Calculated properties

With GGA-PBEsol, we obtain for nitrogen at the carbon position (site 5 of 6) in HfTa2Nb3C6 (P3m1) (1 of 24 replaced) (remark: doubtful) a substitution energy of -1.18 eV. Calculations on beryllium at the cobalt position in Co2B (I4/mcm) (1 of 16 replaced) with r2SCAN meta-GGA yield a substitution energy of -0.09 eV. With DFT-LDA, we obtain for germanium at the phosphorus position (site 3 of 3) in Ga4Al3P7 (R3) (1 of 21 replaced) (remark: doubtful: it includes the strain energy of another functional's geometry) a substitution energy of 1.71 eV. Calculations on sodium at the strontium position (10-fold site) in Sr3TiO5 (I4/mcm) (1 of 12 replaced) with WC (remark: doubtful: it includes the strain energy of another functional's geometry) yield a substitution energy of 4.01 eV. Calculations on In substituting for Sn in Zn2SnSe4 (I-42m) (1 in 5) with DFT-LDA (remark: doubtful: it includes the strain energy of another functional's geometry) yield a substitution energy of 0.22 eV. With GGA-PBEsol, we obtain for In substituting for Ta in 1T-TaS2 (P-3m1) (1 in 9) (remark: doubtful: it includes the strain energy of another functional's geometry) a substitution energy of 2.97 eV. Calculations on boron at the aluminum position in In3Ga3Al2P8 (P222) (1 of 4 replaced) with GGA-PBEsol yield a substitution energy of 1.65 eV. Calculations on antimony at the sulfur position (site 2 of 5) in CdZn7S5Se3 (P3m1) (1 of 15 replaced) with MACE-MPA-0 (machine-learned potential) yield a substitution energy of 2.14 eV. With MACE-MPA-0 (machine-learned potential), we obtain for P substituting for N (site 1 of 4) in GaAl2N3 (C2/m) (1 in 18) a substitution energy of 4.09 eV. With PET-OMat-S (machine-learned potential), we obtain for tin at the indium position in Y3Co3In (Cmcm) (1 of 6 replaced) a substitution energy of -0.54 eV. With GGA-PBEsol, we obtain for tantalum at the hafnium position in HfZrTi2N4 (R-3m) (1 of 4 replaced) a substitution energy of 1.42 eV. With GGA-PBEsol, we obtain for lead at the zirconium position (site 4 of 4) in Zr5Te6 (P-3m1) (1 of 15 replaced) a substitution energy of 2.55 eV.